{"compound": "SrPaCl6", "space_group": "No. 148", "method": "r2SCAN+rVV10", "E_f [eV/atom]": -2.50}
{"compound": "Ag5Au6Ga", "space_group": "Immm", "method": "DFT (r2SCAN)", "E_f [eV/atom]": -0.08}
{"compound": "Rb3Cd2F7", "space_group": "I4/mmm", "method": "DFT (r2SCAN)", "E_f [eV/atom]": -2.74}
{"compound": "YW4O12", "space_group": "Fmmm", "method": "r2SCAN+U", "E_f [eV/atom]": -2.41}
{"compound": "Co2TeO3", "space_group": "No. 15", "method": "r2SCAN+U", "E_f [eV/atom]": -0.89}
{"compound": "Sr2HoCu2GaO7", "space_group": "No. 46", "method": "r2SCAN+U", "E_f [eV/atom]": -2.45}
{"compound": "La4MgPt", "space_group": "No. 216", "method": "DFT (r2SCAN)", "E_f [eV/atom]": -0.52}
{"compound": "C16H10F4O2S2", "space_group": "C2/c", "method": "r2SCAN+rVV10", "E_f [eV/atom]": -0.31}